1. tetragonal Co4N3 [I4/mmm, tetragonal]: SevenNet-l3i5 (machine-learned potential) (remark: without LO-TO splitting) highest Γ-point phonon frequency 360 1/cm
2. Ag2IrCl6 [R-3]: r2SCAN+D3(BJ) formation energy from the elements -0.69 eV per atom